Task: estimate the WC result for Sr4PSbICl (P2/m, monoclinic) (remark: doubtful: it includes the strain energy of another functional's geometry).
Answer: E_form -1.52 eV per atom